crystal & case & theory & remark & result \\
\hline
hydroxylated α-cristobalite SiO2(101) (single silanols, 4.9 OH/nm²) & band of the antisymmetric C-H stretch of CH3 bonded to C (12 modes per cell) at the reacting site after the step O-H* + Hf(OiPr)4 → O-Hf(OiPr)3* + iPrOH, 1.6 nm² surface cell & r2SCAN+rVV10 & such values missed their lab check in r2SCAN+rVV10; the product may have lower forms & lower end of the band's harmonic frequency range 3084 cm-1; max. harmonic freq. in the band 3117 cm-1 \\
silicon (111) surface terminated with one OH group per outermost atom & band of the bend of OH bonded to Si (mixed with the Si-O stretch of OH bonded to Si; motion of the slab's own bonds; 5 modes per cell) at the reacting site after the step O-H* + HfCl4 → O-HfCl3* + HCl, 1.2 nm² surface cell & r2SCAN+rVV10 & an idealized termination; the product may have lower forms & lower end of the band's harmonic frequency range 888 cm-1; max. harmonic freq. in the band 937 cm-1; harmonic IR band position for out-of-plane polarization 932 cm-1; harmonic frequency for in-plane polarization 905 cm-1 \\